Simulation summary

Cmce KO(010) on Fm-3m MgO(100) by r²SCAN+rVV10 with HSE06 band edges → VBO (KO relative to MgO) 1.14 eV, CBO (KO relative to MgO) -1.31 eV
F-43m InP(110) covered by Pnma P2O5(100) by r²SCAN+rVV10 with HSE06 band edges → VBO (P2O5 relative to InP) -5.46 eV, CBO (P2O5 relative to InP) 0.766 eV
P-3m1 Ge2Sb2Te5(0001) covered by Fm-3m MgO(100) by r²SCAN+rVV10 with HSE06 band edges → VBO (MgO relative to Ge2Sb2Te5) -1.65 eV, CBO (MgO relative to Ge2Sb2Te5) 4.71 eV
Cmcm NaAlF4(010) covered by P-4m2 AlInAs2(100) [zincblende (110)] by r²SCAN+rVV10 with HSE06 band edges → VBO (AlInAs2 relative to NaAlF4) 4.54 eV, CBO (AlInAs2 relative to NaAlF4) -3.36 eV
P4_2/mnm TiO2(101) covered by P6_3/m LaBr3(10-10) by r²SCAN+rVV10 with HSE06 band edges → VBO (LaBr3 relative to TiO2) 0.318 eV, CBO (LaBr3 relative to TiO2) 1.35 eV
Fd-3m Ge(110) covered by Fdd2 Ba3P4(010) by r²SCAN+rVV10 with HSE06 band edges → VBO (Ba3P4 relative to Ge) -0.385 eV, CBO (Ba3P4 relative to Ge) 0.0143 eV
Imma Zn2SnO4(001) [spinel (100)] on Cmc21 BaMgF4(010) by r²SCAN+rVV10 with HSE06 band edges → VBO (Zn2SnO4 relative to BaMgF4) 3.34 eV, CBO (Zn2SnO4 relative to BaMgF4) -3.31 eV
Pnma BaCu2Se2(001) covered by P4mm BaTiO3(100), fit 2 by r²SCAN+rVV10 with HSE06 band edges → VBO (BaTiO3 relative to BaCu2Se2) -3.16 eV, CBO (BaTiO3 relative to BaCu2Se2) -1.57 eV
P4_2/mnm SnO2(100) covered by P4/mmm K2PtCl4(111) by r²SCAN+rVV10 with HSE06 band edges → VBO (K2PtCl4 relative to SnO2) 2.03 eV, CBO (K2PtCl4 relative to SnO2) 2.24 eV
Fd-3m Si(100) covered by P4_2/mmc PtS(110), fit 2 by r²SCAN+rVV10 with HSE06 band edges → VBO (PtS relative to Si) -0.507 eV, CBO (PtS relative to Si) -0.0561 eV
F-43m AlAs(100) covered by R-3m CuInO2(11-20) by r²SCAN+rVV10 with HSE06 band edges → VBO (CuInO2 relative to AlAs) -0.706 eV, CBO (CuInO2 relative to AlAs) -0.999 eV
Fddd Sc2S3(001) on Pn-3m SiC2N4(110) by r²SCAN+rVV10 with HSE06 band edges → VBO (Sc2S3 relative to SiC2N4) 1.05 eV, CBO (Sc2S3 relative to SiC2N4) -2.58 eV
Pm-3m Ca3BiN(100) covered by Fm-3m MgO(100) by r²SCAN+rVV10 with HSE06 band edges → VBO (MgO relative to Ca3BiN) -4.57 eV, CBO (MgO relative to Ca3BiN) 1.41 eV
I-42m Cu2HgGeS4(001) covered by F-43m ZnSe(100) by r²SCAN+rVV10 with HSE06 band edges → VBO (ZnSe relative to Cu2HgGeS4) 0.360 eV, CBO (ZnSe relative to Cu2HgGeS4) 1.62 eV
P6_3/mmc Al5C3N(0001) covered by P-3m1 SrMg2Bi2(0001) by r²SCAN+rVV10 with HSE06 band edges → VBO (SrMg2Bi2 relative to Al5C3N) 1.76 eV, CBO (SrMg2Bi2 relative to Al5C3N) 0.0186 eV
I4/mmm Ca4Sb2O(001) on Fm-3m CaO(100) by r²SCAN+rVV10 with HSE06 band edges → VBO (Ca4Sb2O relative to CaO) 2.62 eV, CBO (Ca4Sb2O relative to CaO) -1.33 eV